DFT results

Nd$_2$BiO$_2$ (neodymium bismuth oxide) in I4/mmm, #139, neutral V$_{\mathrm{Bi}}$ by r2SCAN+rVV10 (remark: 4f moments left out) → total magnetic moment change ΔM upon vacancy formation 0.00 μB